First-principles data

IGZO in R3m by hybrid DFT (HSE06) => theoretical minimum direct band gap 3.007 eV [measured: InGaZnO4 (R-3m): band gap 3.5 eV (single crystal)]
Sc2HfZr2Co2 in P1, +1% uniaxial strain along [100] by DFT (r2SCAN) (remark: doubtful: the average over energy may be far from the value at the Fermi level itself, and can even change the other way) => electronic density of states near the Fermi level (within about 0.4 eV) 1.073 states/eV per atom